Calculated properties

1. orthorhombic PdPtSi₂ in Pmc2₁, (010) in-plane biaxial strain of +1.2%: PBE N(E) within ~0.2 eV of E_F 0.253 states/eV per atom, energy relative to the unstrained structure 3.114 meV/atom, average of the two in-plane principal stresses (tension taken as positive) 2.622 GPa
2. tetragonal Co₃Fe₄Ni in P4/mmm: LDA N(E) within ~0.2 eV of E_F 1.111 states/eV per atom, degree of spin polarisation around E_F -73.37 %, maximum local spin moment 2.630 Bohr magnetons
3. hexagonal LaRu₃Sn₂ in P6/mmm: PBE+rVV10L N(E) within ~0.2 eV of E_F 1.102 states/eV per atom, degree of spin polarisation around E_F -15.94 %, maximum local spin moment 0.346 Bohr magnetons
4. InNbS4 in R-3m, at 5 GPa: PBEsol (remark: doubtful) N(E) within ~0.2 eV of E_F 0.479 states/eV per atom
5. orthorhombic CoMnNiPd in Pmm2: LDA N(E) within ~0.2 eV of E_F 1.060 states/eV per atom, Fermi-surface average of v_F 2.227 10⁵ m/s, degree of spin polarisation around E_F -37.94 %, maximum local spin moment 3.266 Bohr magnetons
6. rhombohedral Hf₃N₅V₂ in R3̄m, +3% (0001) biaxial strain, out-of-plane dimension fixed: PBEsol N(E) within ~0.2 eV of E_F 0.544 states/eV per atom, energy relative to the unstrained structure 35.10 meV/atom, average of the two in-plane principal stresses (tension taken as positive) 17.05 GPa
7. tetragonal Li₂NbS₆Ta in P4/m: PBEsol N(E) within ~0.2 eV of E_F 0.197 states/eV per atom
8. AgGaOS in P3m1, at 5 GPa: PBEsol N(E) within ~0.2 eV of E_F 0.349 states/eV per atom
9. monoclinic CN₃Ti₄ in C2/m, (001) in-plane biaxial strain of +2.25%: PBEsol N(E) within ~0.2 eV of E_F 0.368 states/eV per atom, energy relative to the unstrained structure 17.82 meV/atom, average of the two in-plane principal stresses (tension taken as positive) 13.06 GPa
10. orthorhombic Si₄TiV in F222, (100) in-plane biaxial strain of -2%: AM05 N(E) within ~0.2 eV of E_F 0.295 states/eV per atom
11. KHgCl3 in Pm-3m, at 0.5 GPa: LDA N(E) within ~0.2 eV of E_F 0.083 states/eV per atom
12. trigonal AuInNiPd in P3m1: LDA (remark: doubtful) N(E) within ~0.2 eV of E_F 0.837 states/eV per atom, Fermi-surface average of v_F 3.344 10⁵ m/s
13. hexagonal rhodium monotelluride in P6₃mc: PBE N(E) within ~0.2 eV of E_F 0.692 states/eV per atom, energy relative to the P63/mmc phase 257.4 meV/atom
14. BiRuO3 in R3c, +4.5% shear strain between [0001] and [1-100]: PBEsol N(E) within ~0.2 eV of E_F 0.626 states/eV per atom, energy relative to the unstrained structure 6.561 meV/atom, σ_shear 3.966 GPa
15. rhombohedral AsHg₂I in R3m: PBEsol N(E) within ~0.2 eV of E_F 0.092 states/eV per atom
16. orthorhombic AgCa₂Sn in Amm2, -2.4% [001] uniaxial strain, lateral dimensions fixed: PBEsol N(E) within ~0.2 eV of E_F 0.503 states/eV per atom, uniaxial stress (tension positive) -2.179 GPa